First-principles data

1. clean (110) facet of Cu, HfCl4 adsorbed on a full inhibitor layer of aniline (bound by aniline → C6H6N* + ½ H2; 3.7 per nm²), 1.08 nm² supercell: transition-state theory on rev-vdW-DF2//r²SCAN+rVV10 (remark: not checked against measurements; with estimated vibrations) 150 °C rate constant for desorption as the intact molecule, as log10(k/s⁻¹) 12.3
2. clean (110) facet of W, reaction Hf(NMe2)4 → C8H23HfN4* + H* (by C-H scission; Hf(NMe2)4 = tetrakis(dimethylamido)hafnium) at a full inhibitor layer of pinacolborane (bound by HBpin → BC6H12O2* + ½ H2; 2.7 per nm²), 1.48 nm² supercell: rev-vdW-DF2//r²SCAN+rVV10 (remark: not checked against measurements) apparent activation energy relative to the separated reactants 1.70 eV, barrier height measured from the adsorbed state 2.37 eV, ΔE‡ shift of the TS level by the inhibitor (inhibited − uninhibited, best site on each) 4.74 eV
3. clean (0001) facet of Ru, reaction [C5H14NSi]* + NiCp2 → C5H5* + [C5H14NSi]Ni(C5H5)* (NiCp2 = bis(cyclopentadienyl)nickel) at a full inhibitor layer of (dimethylamino)trimethylsilane (bound by SiMe3(NMe2) → SiC5H14N* + ½ H2; 1.9 per nm²), A = 1.57 nm², P = 10 Pa: transition-state theory on rev-vdW-DF2//r²SCAN+rVV10 (remark: not checked against measurements; from a constrained structure, not a true saddle; the final products' energy is unknown; with estimated vibrations) log10(r_net / s⁻¹) per site at 150 °C, competing reactions neglected -36.4, log10(r_net / s⁻¹) per site at 250 °C, competing reactions neglected -30.0, log10(r_net / s⁻¹) per site at 350 °C, competing reactions neglected -25.5
4. bare Mo(110), reaction Si(OH)(OtBu)3 → Si(OtBu)3* + OH* (Si(OH)(OtBu)3 = tris(tert-butoxy)(hydroxy)silane) at a full inhibitor layer of butanethiol (bound by BuSH → C4H9S* + ½ H2; 5.9 per nm²), less one molecule per cell,, 1.54 nm² cell, gas at 10 Pa: transition-state theory on rev-vdW-DF2//r²SCAN+rVV10 (remark: not checked against measurements; a structure isn't fully relaxed; a surface atom is drawn up, over an unknown barrier; from a constrained structure, not a true saddle; the final products' energy is unknown; with estimated vibrations) log10(r_net / s⁻¹) per site at 150 °C, competing reactions neglected -86.8, log10(r_net / s⁻¹) per site at 250 °C, competing reactions neglected -70.9, log10(r_net / s⁻¹) per site at 350 °C, competing reactions neglected -60.1
5. amorphous HfO2 with 6.7 OH per nm², reaction [C2H4S2]H* + Hf(NMe2)4 → [C2H4S2]Hf(NMe2)3* + HNMe2 (Hf(NMe2)4 = tetrakis(dimethylamido)hafnium) at a full inhibitor layer of 1,2-ethanedithiol (bound by ethanedithiol + OH* → C2H5S2* + H2O; 3.3 per nm²), less one molecule per cell,, 1.19 nm² cell, gas at 10 Pa: transition-state theory on r²SCAN+rVV10 (remark: not checked against measurements; one patch of a glass that a learned potential made; with estimated vibrations) log10(r_net / s⁻¹) per site at 150 °C, competing reactions neglected -0.8, log10(r_net / s⁻¹) per site at 250 °C, competing reactions neglected -2.1, log10(r_net / s⁻¹) per site at 350 °C, competing reactions neglected -3.0
6. Si0.5Ge0.5(100) with Si–Ge dimers each carrying OH on the Si and H on the Ge, the OH alternating sides along the row, MoCl5 adsorbed on a full inhibitor layer of (dimethylamino)trimethylsilane (bound by SiMe3(NMe2) + H* → SiC3H9* + C2H7N; 3.3 per nm²), A = 1.22 nm², P = 10 Pa: transition-state theory on HSE06-D3(BJ)//r²SCAN+rVV10 (remark: not checked against measurements; its electronic state is in doubt; one random arrangement of the alloy; with estimated vibrations) log₁₀ of the equilibrium fractional surface coverage of the undissociated molecule at 400 °C, reactions excluded -8.4
7. amorphous SiO2 with 4.1 OH per 100 Å² of surface, reaction O-[C10H23Si]* + MoO2Cl2 → O-MoOCl2(O[C10H23Si])* at a full inhibitor layer of (dimethylamino)dimethyl(octyl)silane (bound by SiMe2(nOct)(NMe2) + H* → SiC10H23* + C2H7N; 2.8 per nm²), A = 1.45 nm², P = 10 Pa: transition-state theory on optB88-vdW//r²SCAN+rVV10 (remark: not checked against measurements; an unconfirmed saddle; one patch of a glass that a learned potential made; the product can fall back, so it assumes a further step that takes 1 s; the slab has a lower form; with estimated vibrations) log10(r_net / s⁻¹) per site at 250 °C, competing reactions neglected -13.8, log10(r_net / s⁻¹) per site at 400 °C, competing reactions neglected -12.1, log10(r_net / s⁻¹) per site at 550 °C, competing reactions neglected -12.3
8. TiN(111) with a full layer of O in the places of the next N, and H on one O in three, carrying the product of O-H* + MoO2Br2 → O-MoO2Br* + HBr, reaction MoO2Br* + H2 → MoHOBr(OH)*, 0.93 nm² supercell: rev-vdW-DF2//r²SCAN+rVV10 (remark: not checked against measurements; a higher saddle may lie on the way; other bonds change too; the reference surface relaxed to a lower form) barrier height measured from the adsorbed state 1.34 eV, apparent activation energy relative to the separated reactants 1.27 eV
9. native oxide of molybdenum, modeled as amorphous MoO3 with 4.1 OH per nm², reaction Ru(tmm)(CO)3 → Ru(tmm)(CO)2* + CO (Ru(tmm)(CO)3 = tricarbonyl(trimethylenemethane)ruthenium) at a full inhibitor layer of ethanol (bound by EtOH + OH* → C2H5O* + H2O; 3.4 per nm²), less one molecule per cell,, 1.46 nm² supercell: optB88-vdW//r²SCAN+rVV10 (remark: not checked against measurements; one patch of a glass that a learned potential made) energy change of reaction from isolated reactants to adsorbed products 0.29 eV, reaction energy from the separated reactants to the separated products 0.44 eV
10. a-WO3 with 4.1 OH/nm² (W native oxide model), reaction Ru(EtCp)(dmpd) → C14H19Ru* + H* (by C-H scission; Ru(EtCp)(dmpd) = (2,4-dimethylpentadienyl)(ethylcyclopentadienyl)ruthenium), A = 1.46 nm², P = 10 Pa: transition-state theory on rev-vdW-DF2//r²SCAN+rVV10 (remark: this method missed its lab check on sticking probabilities; a by-product's leaving isn't counted; an upper limit; from a constrained structure, not a true saddle; its electronic state is in doubt; one patch of a glass that a learned potential made; the product can fall back, so it assumes a further step that takes 1 s; with estimated vibrations) log10(r_net / s⁻¹) per site at 150 °C, competing reactions neglected -16.9, log10(r_net / s⁻¹) per site at 250 °C, competing reactions neglected -16.4, log10(r_net / s⁻¹) per site at 350 °C, competing reactions neglected -16.1, log10(r_net / s⁻¹) per site at 450 °C, competing reactions neglected -15.9
11. ZnO(0001) (wurtzite, hydroxylated, bridging OH 5.6/nm²), reaction RuCp2 → Ru(C5H5)* + C5H5* (RuCp2 = bis(cyclopentadienyl)ruthenium), 1.08 nm² supercell: ωB97M-V//r²SCAN+rVV10 (remark: not checked against measurements; the polar slab has an unscreened field) energy change of reaction from isolated reactants to adsorbed products 0.76 eV
12. Ge(100)-(2×1):H with one H per dimer atom, reaction B2H6 → B2H5* + H* (with further changes of bonds), A = 1.28 nm², P = 10 Pa: transition-state theory on HSE06-D3(BJ)//r²SCAN+rVV10 (remark: r2SCAN+rVV10 missed its lab check on sticking probabilities; a lower path may exist; other bonds change too; the product can fall back, so it assumes a further step that takes 1 s; with estimated vibrations) log10(r_net / s⁻¹) per site at 150 °C, competing reactions neglected -32.9, log10(r_net / s⁻¹) per site at 250 °C, competing reactions neglected -27.4, log10(r_net / s⁻¹) per site at 350 °C, competing reactions neglected -24.9, log10(r_net / s⁻¹) per site at 450 °C, competing reactions neglected -23.0